First-principles data

compound  symmetry  case  method  remark  total energy minus that of the P1 configuration in which 58% of pairs are unlike [meV per atom]
Mg₅Zn₃Se₆Te₂  P1  P1 order with 54% unlike pairs  revPBE  doubtful: it includes the strain energy of another functional's geometry  12.88